* InGeS3 (C2/m): r2SCAN+SOC (remark: The undoped crystal's own electrons and holes change the coefficient by 10 μV/K or more up to 10¹⁹ per cm³ at 900 K, and the second set's often at heavier doping and lower temperature too. Those values hang on the gap, and on giving electrons and holes the same relaxation time. r2SCAN usually makes a gap too narrow. HSE06 gives these bands a gap of 1.41 eV) undoped Seebeck coefficient at 600 K -517 uV/K, undoped Seebeck coefficient at 900 K -384 uV/K